| Compound | System | Theory | Remark | E_des(etch product) [eV] |
|---|---|---|---|---|
| bare amorphous HfO2 | reaction Hf(tfac)4* + 4 H* (on O) → Hf vacancy holding 4 H + Hf(tfac)4(g) (tfac = trifluoroacetylacetonate) at a top Hf atom (originally bonded to 5 O), 1.19 nm² cell | HSE06-D3(BJ)//r2SCAN+rVV10 | not checked against measurements; a state may be metastable; crowded by its periodic images; one patch of a glass that a learned potential made | 2.51 |
| fluorine-passivated α-Al2O3(0001) with 15.3 fluorine atoms per nm² | reaction Al(CH3)2* + F* → Al vacancy + AlF(CH3)2(g) at a top Al atom (originally bonded to 3 O and 3 F), 1.37 nm² slab cell | RPBE//r2SCAN+rVV10 | not checked against measurements | -0.39 |
| amorphous AlF3 | reaction Al(acac)2* + F* → Al vacancy + AlF(acac)2(g) at a top Al atom (originally bonded to 5 F), 1.39 nm² cell | rev-vdW-DF2//r2SCAN+rVV10 | not checked against measurements; crowded by its periodic images; one site of one small amorphous model | 3.69 |
| fluorinated monoclinic HfO2(-111), with 18.3 F per nm² | reaction Hf(py)2* + 4 F* → Hf vacancy + HfF4(py)2(g) (py = pyridine) at a top Hf atom (originally bonded to already come out onto the surface, 6.3 Å from its site, and has 6 F), in a rebuilt form of the surface, 1.31 nm² cell | HSE06-D3(BJ)//r2SCAN+rVV10 | not checked against measurements; crowded by its periodic images; the surface has many rebuilt forms, and lower ones may exist; the surface is metastable, as it has a lower form | 4.12 |